We ran r2SCAN+U on Pb2ZnMoO6 (space group #44) and found that its net spin moment is 0.00 μB per atom. We ran r2SCAN on PtHg4 (space group Im-3m) and found that its net spin moment is 0.00 μB per atom. We ran r2SCAN on TaCrB2 (space group #38) and found that its net spin moment is 0.00 μB per atom. We ran r2SCAN+rVV10 on CdSn2O5 (space group #15) and found that its net spin moment is 0.00 μB per atom. We ran HSE06 on Sc2S3 (scandium(III) sulfide) (space group #12) and found that its net spin moment is 0.00 μB per atom. We ran r2SCAN+rVV10 on Be9Sb2SiTe8 (space group P-4m2) and found that its net spin moment is 0.00 μB per atom. When Li2B (space group #71) is calculated with r2SCAN, the net spin moment is 0.00 μB per atom. When orthorhombic yttrium tungstate (space group #60) is calculated with r2SCAN, the net spin moment is 0.00 μB per atom.